Computed values

Crystal & Symmetry & Case & Method & Remark & Result \\
\hline
ScInN$_2$ & P4/mmm, no. 123 & - & HSE06 & - & calculated energy gap 1.58 eV \\
Ge$_2$AsP & Cm, no. 8 & 2D form, 2 layers & PBE+D3(BJ) & doubtful & EA 4.09 eV \\
NbWSSe$_3$ & P3m1, no. 156 & P atom occupying a S lattice site, 1 in 4 & PBE+D3(BJ) & - & substitution energy 1.62 eV \\
titanium diselenide & - & 2D form & LDA+SOC & doubtful & work function Φ 5.59 eV \\